First-principles data

[ωB97M-V/SMD//B3LYP-D4 with no outer waters] aqueous conversion of [Zr(C4H2O4)(OH)2(H2O)2] (distorted octahedral, singlet, ligand bound by 2 carboxyl O) to [Zr(C4H2O4)(OH)2(H2O)5] (square antiprismatic, singlet, ligand bound by 1 carboxyl O), balanced by liquid water; ligand, in any protonation state: maleate (remark: not checked against measurements): standard Gibbs energy change at 25 °C = 42.9 kJ/mol
[r²SCAN+rVV10] Al2SiO5 in the amorphous state, reaction Si-O + HCl → Si-Cl + H-O of one molecule with one Si-O bond, attack on Si with 4 O ligands, at one bond of length 1.57 Å selected for a low TS, leaving O attached to 1 Si and 1 Al at 134° relative to the bond (remark: not checked against measurements; a learned potential made the glass; other bonds change too; the search is unsure in glasses with a metal; includes a lasting rearrangement of the glass): energy of the molecule beside the bond before it reacts (relative to the free gas and the empty glass) = 0.27 eV
[r²SCAN molecular dynamics] (110)-oriented aluminum with 13.3 × 10¹⁴ chlorine atoms/cm² added to its bare surface, recoil ejection of AlCl from the surface, kick along the outward normal to the group fragment of 1 Al and 1 Cl as a whole with ligands that it shared with its neighbours, which has 6 Al-Al and 1 Cl-Al bonds to the surface and whose Al lies 5.69 Å below the highest atom, 0.90 nm² cell at 0 K, one trajectory after a recoil of 6.039 eV, the departing fragment being the kicked atoms with any ligands that hung on them, less any that have broken away (remark: may be off, as the trajectory didn't conserve energy well): force pulling the departing fragment back (at 13.57 fs) = 2.49 eV/Å, force pulling the departing fragment back (at 27.28 fs) = 3.37 eV/Å, force pulling the departing fragment back (at 44.15 fs) = 2.78 eV/Å, force pulling the departing fragment back (at 63.77 fs) = 1.44 eV/Å, force pulling the departing fragment back (at 97.7 fs) = 0.87 eV/Å, force pulling the departing fragment back (at 140.55 fs) = 0.78 eV/Å
[r²SCAN+rVV10] one Hf atom on a free-standing octahedral (1T) TiS2 monolayer missing one S atom from its upper face (remark: not checked against measurements; the atom pulls one of the sheet's from its place): barrier to pass through the sheet from its deepest site = 1.24 eV
[harmonic transition-state theory on rev-vdW-DF2] breakup of surface-bound Rh(CH2CHCH2)3 into adsorbed Rh(CH2CHCH2)2 and CH2CHCH2 fragments on the (111) face of rhodium already carrying 7.6 CO per square nanometer, slab cell with a surface area of 1.57 nm² (remark: this method missed its lab check on clean surfaces' barriers; the path may rise further; any barrier to entering the layer is left out; only an estimate, as no saddle converged; may be too fast, as any rise to the separated fragments isn't counted): log10 of the reaction probability per collision from the gas (300 °C, if the layer doesn't block it) = 0.0
[rev-vdW-DF2//r²SCAN+rVV10] 5-fold site of α-AlF3(01-12), ligand transfer F* + NbCl5 → Cl* + NbFCl4, which hands Cl to a top Al atom (originally bonded to 5 F), 1.92 nm² slab cell (remark: not checked against measurements; the ligand ends on another atom): reaction energy (from the separated reactants to the separated products) = 0.13 eV
[HSE06 hybrid DFT] wurtzite GaN, Cd–Ca complex (Cd_Ga–Ca_Ga), M_tot = 1 μ_B at q = -1, M_tot = 0 μ_B at q = -2, metastable state at q = -2 (remark: the pair isn't bound at some charges): transition level above valence band (-1/-2) = 1.33 eV, transition level below conduction band (-1/-2) = 1.88 eV
[RPBE//rev-vdW-DF2] elementary step MoO2(acac)2(ads) → MoO(acac)2(ads) + O(ads) on Al-precovered Mo(321) (5.4 Al per nm²), 1.67 nm² cell, acac: acetylacetonate (remark: the clean surface was searched harder than the layer): energy of the transition state less that on the clean surface, both relative to the gas = 1.02 eV